{"formula": "ordered AlSb₀.₇₅P₀.₂₅", "sg": "P4̄3m, no. 215", "xc": "PET-OMAD-S (machine-learned potential)", "bulk modulus [GPa]": 57}
{"formula": "Ta₃Zr₂N₅", "sg": "I4/mmm, no. 139", "xc": "PET-OMat-S (machine-learned potential)", "bulk modulus [GPa]": 269}